Calculated properties

1. V2WTa2C5 (space group No. 156): rSCAN density of states within about 0.2 eV of the Fermi energy 0.754 states/eV per atom